Within r2SCAN ΔSCF on r2SCAN+rVV10 geometries, a Si atom (in HI2Si; bonded to H and 2 I, and to O of the surface) of reacted SiH2I2 (split into HI2Si (on O) and H (on Si)) on dehydrated a-SiO2 surface carrying free OH groups (1.4 per nm²) alongside strained, exposed Si atoms (surface coverage 0.69 nm⁻²) (remark: not checked against measurements; one small patch, and a learned potential made the glass; the surface is metastable, as it has a lower form; other products may be lower) is found to have a ΔBE(Si 2p3/2) vs. Si bonded to 2 H and 2 I in SiH2I2(g) of -0.10 eV, an initial-state component of the Si 2p3/2 chemical shift with respect to silicon bonded to 2 hydrogen and 2 iodine atoms in gaseous SiH2I2 of 0.52 eV and a core-hole screening contribution to the Si 2p3/2 BE shift (referenced to Si with 2 H and 2 I bonded neighbors in SiH2I2 vapor) of -0.62 eV.

Within PBEsol ΔSCF on r2SCAN+rVV10 geometries, a Si atom (bonded to 3 C and Cl) of intact adsorbed SiMe3Cl on bare Ru(0001) (coverage 0.99 per nm²) (remark: not checked against measurements; at best metastable, as a reacted form is lower) is found to have a Si 2p3/2 core-level shift relative to Si bonded to 3 C and Cl in gas-phase SiMe3Cl (adsorbate-free surface's work function added) of -0.61 eV.

A Si atom (in H7NSi3; bonded to 3 H and N) of reacted trisilylamine (split into H7NSi3 (on Co and Si), H (on Co) and H (on Co and Si)) on CoSi2(111) (bare, Si-Co-Si termination) (surface coverage 0.91 nm⁻²) was studied in r2SCAN ΔSCF on r2SCAN+rVV10 geometries (remark: not checked against measurements; other products may be lower), where its Si 2p3/2 core-level shift (CLS) referenced to Si coordinated by 3 H and N in gas-phase SiH3(NSi2H6), aligned to the vacuum level by adding the adsorbate-free surface's work function equals -0.83 eV, its initial-state part of the Si 2p3/2 shift (relative to Si bonded to 3 H and N in gaseous SiH3(NSi2H6), after adding the adsorbate-free surface's work function) equals 1.18 eV and its final-state (screening) part of the Si 2p3/2 shift (relative to Si bonded to 3 H and N in gaseous SiH3(NSi2H6), after adding the adsorbate-free surface's work function) equals -2.01 eV.

A Si atom (in Cl2Si; bonded to 2 Cl, and to 2 N of the surface) of the adsorbed product of the step N-H* + N-SiCl3* → (N)2SiCl2* + HCl (earlier: SiCl4 binds at N-H and loses Cl as HCl) on β-Si3N4(0001) with 6.0 NH2 and 6.0 NH per nm² (coverage 0.67 per nm²) was studied in PBEsol ΔSCF on r2SCAN+rVV10 geometries (remark: not checked against measurements; the product may have lower forms), where its Si 2p3/2 core-level shift with respect to Si bound to 4 Cl atoms in gaseous SiCl4 equals -3.76 eV.

Within r2SCAN ΔSCF on r2SCAN+rVV10 geometries, a Si atom (bonded to 4 Cl, and to O of the surface) of intact adsorbed SiCl4 on a-Al2O3 with OH coverage of 7.2 nm⁻² (surface coverage 0.90 nm⁻²) (remark: not checked against measurements; one small patch, and a learned potential made the glass; the surface is metastable, as it has a lower form; a bond of the surface opens) is found to have a Si 2p3/2 core-level shift with respect to Si bound to 4 Cl atoms in gaseous SiCl4 of -1.54 eV, an initial-state contribution to the Si 2p3/2 core-level shift relative to Si bonded to 4 Cl in gas-phase SiCl4 of -0.58 eV and a final-state contribution to the Si 2p3/2 core-level shift relative to Si bonded to 4 Cl in gas-phase SiCl4 of -0.96 eV.

Within RPBE ΔSCF on r2SCAN+rVV10 geometries, a Si atom (in C3H9Si; bonded to 3 C, and to O of the surface) of reacted SiHMe3 (split into C3H9Si (on O) and H (on O)) on Ir(111) surface with a 1/4 ML (2×2) oxygen overlayer in fcc hollow sites (surface coverage 0.98 nm⁻²) (remark: not checked against measurements; other products may be lower) is found to have a core-level Si 2p3/2 binding-energy shift (relative to Si bonded to H and 3 C in gaseous SiHMe3, after adding the adsorbate-free surface's work function) of 0.38 eV.

A Si atom (bonded to 4 Cl) of intact adsorbed SiCl4 on clean Mo(110) (surface coverage 0.89 nm⁻²) was studied in RPBE ΔSCF on r2SCAN+rVV10 geometries (remark: not checked against measurements; at best metastable, as a reacted form is lower), where its silicon 2p3/2 core-electron binding energy shift (ΔCEBE) from Si bonded to 4 Cl in gaseous SiCl4, after addition of the work function of the surface without adsorbate equals -2.49 eV.

A Si atom (bonded to O and 3 C) of intact adsorbed SiMe3(OMe) on clean NiSi(010) surface (indexed in Pnma with b as the shortest axis) (surface coverage 0.89 nm⁻²) was studied in PBEsol ΔSCF on r2SCAN+rVV10 geometries (remark: not checked against measurements; the thin slab distorts; the surface is metastable, as it has a lower form; the hole is probably overscreened in this small cell), where its core-level Si 2p3/2 binding-energy shift (relative to Si bonded to O and 3 C in gaseous SiMe3(OMe), after adding the adsorbate-free surface's work function) equals 0.45 eV.